DFT results

## amorphous Na2Si2O5, reaction Na-O + H2O → Na-OH + H-O of one molecule with one Na-O bond, at one 2.48 Å bond picked for a low transition state, with the attacked Na bonded to 4 O, and the leaving O to 1 Si and 3 Na at angles of 96°, 120° and 121° to the bond, at the transition state
r2SCAN+rVV10 results
remark: a learned potential made the glass; other bonds change too; leaves out any barrier to the bond's final parting
net Bader charge of the sodium atom under attack: 0.89 e
Bader charge on the leaving O atom: -1.49 e
atoms-in-molecules (AIM) net charge of the molecule's oxygen: -1.39 e
q_Bader(transferred H): 0.65 e